At the DFT (PBE) level, tetragonal Sr2ZrSnO6 in P4/mmm, no. 123 shows a formation energy from the elements of -2.66 eV per atom.
At the MACE-MPA-0 (machine-learned potential) level, Bi2ScTiO6 in I4/m shows a formation energy from the elements of -2.33 eV per atom.
According to PET-MAD-S 1.6 (machine-learned potential), tetragonal La2CdS4 in I-42d, no. 122 has a formation energy from the elements of -1.98 eV per atom.
At the MACE-MPA-0 (machine-learned potential) level, orthorhombic ZrHfO4 in Pmc21, no. 26 shows a formation energy from the elements of -3.61 eV per atom.
At the r2SCAN meta-GGA level, monoclinic Ru3PtNi8 in C2/m, no. 12 (remark: doubtful: it includes the strain energy of another functional's geometry) shows a formation energy from the elements of 0.19 eV per atom.
At the DFT (PBE) level, W3TaGeSi7 in Imm2 (remark: doubtful: it includes the strain energy of another functional's geometry) shows a formation energy from the elements of -0.30 eV per atom.
At the DFT (PBE) level, BiGa2N3 in P3m1 shows a formation energy from the elements of 0.16 eV per atom.
At the revPBE level, trigonal YScInN3 in P-3m1, no. 164 (P-3m1 order with 33% unlike pairs) (remark: doubtful: it includes the strain energy of another functional's geometry) shows a formation energy from the elements of -0.91 eV per atom.